Computed values

Ca4AuGa3 (Pmm2) was studied in DFT (PBEsol), where its modulus of elasticity in shear equals 21 GPa and its tensile modulus equals 54 GPa.
Within PBE0, B₃IO₉Sr₅ (C222₁, #20) is found to have a calculated bandgap energy of 6.37 eV.
tellurium(II) bromide (P1, #1) was studied in rev-vdW-DF2, where its volume equals 33.1 Å^3/atom.
Within r²SCAN+U+rVV10, popovite (As₂Cu₅O₁₀) is found to have a volume of 11.3 Å^3/atom.
C₂Ta₂V (R3̄m, #166) was studied in DFT (r2SCAN), where its E_form equals -0.62 eV per atom.
YNi2 (Fd-3m) (double counting: fixed, bands: pbesol, kelvin: 600) was studied in PBEsol+DMFT at 600 K with a fixed double counting, where its relative DMFT spectral weight of the magnetic ions at the poorer gap edge (taken as 0 for no gap or a gap set by a wide band) equals 0.00 %.
Cs₃F₆Y (I4/mmm, #139) was studied in hybrid DFT (HSE06), where its calculated E_g^dir equals 7.32 eV.
Within DFT (r2SCAN), SrMnN2 (P21/c) is found to have a calculated bandgap energy of 0.21 eV.
dineodymium trisulfide (Pnma, #62) was studied in HSE06+D3, where its crystallographic density D_x equals 5.63 g/cm³ and its signed distance to the hull of all other phases (positive above) equals -88 meV/atom. Experimentally, it has a density of 5.46 g/cm³ (orthorhombic, 298 K).
N₆Ta₃Zr (P2₁/m, #11) was studied in DFT (r2SCAN), where its modulus of elasticity in shear equals 175 GPa and its tensile modulus equals 445 GPa.
The (11-1) surface of Na2CrF4 (P21/c) was studied in DFT (r2SCAN), where its surface energy per unit area equals 0.30 J/m².
Within DFT (r2SCAN), the (110) surface plane of Fe₃Sn₇ (Im3̄m, #229) is found to have a surface energy per unit area of 0.63 J/m².
Ti3NbC4 (Pm-3m) was studied in DFT (r2SCAN), where its net magnetization equals 0.00 μ_B/atom.
Within DFT (r2SCAN), CIn₂Ti₄ (Pnnm, #58) is found to have an E_form of -0.43 eV per atom.
Within DFT (r2SCAN), CoTi₂ (Fd3̄m, #227) is found to have a net magnetization of 0.00 μ_B/atom.
Within DFT (r2SCAN), Li₃O₆SbZn₂ (C2/m, #12) is found to have a bulk modulus B of 115 GPa.
Within the relaxation of a second structure type (r²SCAN+rVV10), indium monobismuthide (F4̄3m, #216) is found to have a calculated Kohn–Sham gap of the NaCl-type polymorph relative to the original structure of 0.00 eV and a volume change on transformation to the rock-salt structure of -20.5 %.
The (011) surface plane of N₂Nb₃ (Immm, #71) was studied in DFT (r2SCAN), where its surface energy per unit area equals 2.32 J/m².
Within r²SCAN+U, CoF₆Zn (R3̄, #148) is found to have a crystallographic density D_x of 4.40 g/cm³ and a signed distance to the hull of all other phases (positive above) of -30 meV/atom.
Nd2Cu2Hg (Cmmm) was studied in DFT (r2SCAN), where its E_form equals -0.34 eV per atom.
Within the RPA on formation and cohesion (on r²SCAN's orbitals), C₄F₁₂P₂ (P1̄, #2) is found to have a RPA atomization energy per atom of 3.84 eV per atom and a formation energy E_f at the RPA level of -1.40 eV per atom.
Mo₃O₁₀Sr₄ (I4/mmm, #139) was studied in r²SCAN+DMFT at 600 K, paramagnetic, where its equal-time local moment from DMFT equals 1.804 Bohr magnetons, its local magnetic moment at long times in dynamical mean-field theory equals 0.67 Bohr magnetons and its DMFT bandgap E_g in the PM phase equals 0.0 eV.
The (011̄5) surface plane of LiNbO3-type lithium metatantalate was studied in DFT (r2SCAN), where its surface energy per unit area equals 1.37 J/m².
Within hybrid DFT (HSE06), Ga₂LiO₈V₃ (R3̄m, #166) is found to have a calculated E_g^dir of 2.90 eV, a crystallographic density D_x of 5.02 g/cm³ and a signed distance to the hull of all other phases (positive above) of -21 meV/atom.